Calculated properties

ordered Ir2Te1.25S1.75 (P1) (ε_biax = +2.4% in the (001) plane) was studied in PBE0-1/3, where its computed smallest direct gap equals 1.632 eV and its median energy of the optical transitions equals 4.285 eV.